{"compound": "hafnium vanadium oxide HfVO₄", "space_group": "#109", "system": "+1.5% uniaxial strain along [100], other dimensions held", "method": "r2SCAN", "DOS within ~0.4 eV of EF [states/eV per atom]": 0.250, "spin polarization near the Fermi level [%]": 99.96, "maximum local spin moment [Bohr magnetons]": 1.057, "ΔE vs. the undeformed cell [meV per atom]": 3.262, "uniaxial normal stress (compression negative) [GPa]": 6.594}
{"compound": "intermetallic Ti₃Cu₂In₃", "space_group": "#189", "system": "+1.6% biaxial strain in the (0001) plane", "method": "HSE06", "remark": "doubtful", "ΔE vs. the undeformed cell [meV per atom]": 5.075, "mean biaxial stress (tension positive) [GPa]": 2.906}
{"compound": "intermetallic IrPt₂AgAl₄", "space_group": "#47", "method": "r2SCAN", "DOS within ~0.2 eV of EF [states/eV per atom]": 0.351}
{"compound": "Cu₂HgGeSe₃Te", "space_group": "#40", "method": "PET-MAD-S 1.6 (machine-learned potential)", "Voigt–Reuss–Hill shear modulus [GPa]": 21.35, "VRH Young's modulus [GPa]": 56.83, "highest Γ-point phonon frequency of the simulation cell [cm-1]": 246.7, "energy difference ΔE with respect to the Cm ordered configuration [meV per atom]": 6.220, "νH": 0.331, "longitudinal acoustic velocity (polycrystalline average) [km/s]": 3.619}